Simulation summary

According to HSE06, helvite (Be$_3$Mn$_4$Si$_3$O$_{12}$S) has a formation energy from the elements of -2.57 eV atom⁻¹.